{"formula": "In5NSb4", "sg": "Cmmm", "xc": "r2SCAN", "density of states within about 0.2 eV of the Fermi level [states/eV per atom]": 0.436}
{"formula": "CaAg2", "sg": "P6/mmm", "xc": "HSE06", "density of states within about 0.2 eV of the Fermi level [states/eV per atom]": 0.312, "mean Fermi velocity [10⁵ m/s]": 9.529}
{"formula": "Hf2TiSe6", "sg": "C2/m", "xc": "LDA", "density of states within about 0.2 eV of the Fermi level [states/eV per atom]": 0.165}
{"formula": "YSc2InAs", "sg": "P4/mmm", "xc": "r2SCAN", "density of states within about 0.2 eV of the Fermi level [states/eV per atom]": 0.496}
{"formula": "ZnFeMnMo", "sg": "F-43m", "xc": "vdW-DF2", "density of states within about 0.2 eV of the Fermi level [states/eV per atom]": 1.029, "mean Fermi velocity [10⁵ m/s]": 1.924, "spin polarisation near the Fermi level [%]": -65.18, "largest spin moment on one atom [μB]": 0.594, "magnetocrystalline anisotropy (positive for an easy axis) [meV/atom]": 0.000, "magnetocrystalline anisotropy per volume (positive for an easy axis) [MJ/m³]": 0.000}
{"formula": "SnCoIrMn", "sg": "F-43m", "xc": "LDA", "density of states within about 0.2 eV of the Fermi level [states/eV per atom]": 0.298, "mean Fermi velocity [10⁵ m/s]": 5.598, "spin polarisation near the Fermi level [%]": 74.62, "largest spin moment on one atom [μB]": 3.465}
{"formula": "Zn5Ag", "sg": "Cmmm", "case": "biaxially strained by +2.4% in the (001) plane", "xc": "r2SCAN", "density of states within about 0.2 eV of the Fermi level [states/eV per atom]": 0.271, "mean in-plane stress, positive in tension [GPa]": 1.493}
{"formula": "TiTaRu3Al3", "sg": "Pmm2", "xc": "WC", "density of states within about 0.2 eV of the Fermi level [states/eV per atom]": 0.668}